DFT results

1. Ir(111), with a quarter layer of O in fcc hollows (2×2), C atom (in C6H14NSi; bonded to 3 H and C; one of 4 alike) of reacted SiH3(NiPr2) (split into C6H14NSi (on Ir and O), 2 × H (on Ir) and OH (with O from the slab, with no bond to the surface)), coverage 0.98 per nm²: r2SCAN ΔSCF on r2SCAN+rVV10 geometries (remark: its lab check passed, but had no case like this; other products may be lower) C 1s BE (vs. EF, one-point calibration to experiment) 283.69 eV